First-principles data

crystal  space group  case  functional  remark  result  measured
monoclinic Ba2La2O2Se3  C2/m, no. 12  -  r2SCAN+D3(BJ)-ATM  -  relative permittivity εr (electronic contribution, averaged over directions) 4.976; n_avg (long-wavelength limit, mean over directions) 2.231  -
HfO2  Pbcn  -  r2SCAN meta-GGA  -  relative permittivity εr (electronic contribution, averaged over directions) 4.384; n_avg (long-wavelength limit, mean over directions) 2.094  HfO2 (phase not stated): electronic permittivity = 4 (refractive index squared), refractive index = 1.95 (infrared)
orthorhombic K3AlP2  Ibam, no. 72  +2.4% equibiaxial strain in (001), other strain components zero  DFT (PBEsol)  doubtful  relative permittivity εr (electronic contribution, averaged over directions) 6.127; n_avg (long-wavelength limit, mean over directions) 2.475  -
monoclinic ordered Ga0.5Al0.5P  C2/m, no. 12  under 0.5 GPa  r2SCAN meta-GGA  doubtful  relative permittivity εr (electronic contribution, averaged over directions) 10.29; n_avg (long-wavelength limit, mean over directions) 3.208  -
triclinic Al6AsP3Sb2  P1, no. 1  -  DFT (PBEsol)  doubtful  relative permittivity εr (electronic contribution, averaged over directions) 9.915; n_avg (long-wavelength limit, mean over directions) 3.149  -
cubic barium yttrium oxide  Fd-3m, no. 227  -  DFT-LDA  -  relative permittivity εr (electronic contribution, averaged over directions) 3.974; n_avg (long-wavelength limit, mean over directions) 1.994; ne − no 0.000  -
orthorhombic potassium niobium oxide  Amm2, no. 38  [001], [100] shear strain component = +2.25%  DFT-LDA  -  relative permittivity εr (electronic contribution, averaged over directions) 5.324; n_avg (long-wavelength limit, mean over directions) 2.307  unstrained KNbO3 (Amm2): electronic permittivity = 4.5 (single crystal, at 1060 nm, square of refractive index at 1.06 um), refractive index = 2.33 (at 633 nm)
orthorhombic HgSnS  Pmn21, no. 31  -  DFT (PBEsol)  doubtful  relative permittivity εr (electronic contribution, averaged over directions) 16.09; n_avg (long-wavelength limit, mean over directions) 4.011  -
monoclinic ordered Mg0.25Zn0.25Cd0.5Te0.5Se0.5  Cm, no. 8  -  DFT (PBEsol)  doubtful  relative permittivity εr (electronic contribution, averaged over directions) 7.566; n_avg (long-wavelength limit, mean over directions) 2.751  -
monoclinic InGaSTe2  Cc, no. 9  -  DFT (PBEsol)  doubtful  relative permittivity εr (electronic contribution, averaged over directions) 8.896; n_avg (long-wavelength limit, mean over directions) 2.983  -
triclinic Zn4SeS3F4  P1, no. 1  -  r2SCAN+D3(BJ)  -  relative permittivity εr (electronic contribution, averaged over directions) 3.361; n_avg (long-wavelength limit, mean over directions) 1.833  -
cubic SrTiIrGa  F-43m, no. 216  -  BLYP  doubtful  relative permittivity εr (electronic contribution, averaged over directions) 36.22; n_avg (long-wavelength limit, mean over directions) 6.019  -